| Crystal | System | Theory | Remark | Result |
|---|---|---|---|---|
| otherwise H-passivated Si(110) surface | reaction GeH3CH3(g) → GeH2CH3* + H* (dissociative adsorption) at two bonded surface atoms (bare Si and bare Si), 1.25 nm² cell | HSE06-D3(BJ)//r2SCAN+rVV10 | not checked against measurements | adsorption energy before reaction, E(adsorbed) − E(separated) -0.67 eV; product energy referenced to the separated reactants -2.54 eV |
| OH-terminated SiO2(101) (α-cristobalite, single silanols, 4.9 OH nm⁻²) | etch step (*O)2SiF2 + COF2(g) → (*O)SiF3 + *OCOF (COF2 breaking the Si-O back bond; once the site has reacted with 1 HF), 1.63 nm² cell | HSE06-D3(BJ)//r2SCAN+rVV10 with a ωB97M-V cluster correction | not checked against measurements | E_ads = E(surface + reactant) − E(surface) − E(reactant) -0.40 eV; relative energy of the product (separated reactants = 0) -0.16 eV |